DFT results

Within r²SCAN, orthorhombic SrCu$_{2}$ZnAl [Imm2, No. 44] is found to have a reflectivity (450 nm) of 62 %, a reflectivity (550 nm) of 75 %, a reflectivity (633 nm) of 76 % and a reflectivity (650 nm) of 76 %.